orthorhombic NiSi (space group Pnma, no. 62), solute Ti atoms, chemical-potential range limited by precipitation of the pure elements or by vacancies forming spontaneously, without other compounds as competing phases
functional: r2SCAN meta-GGA
remark: this method missed its lab check; this route is in doubt
equilibrium activation energy of diffusion by Ni vacancies, from its most stable site (Ni-rich): 5.72 eV
equilibrium activation energy of diffusion by Ni vacancies, from its most stable site (Si-rich): 3.00 eV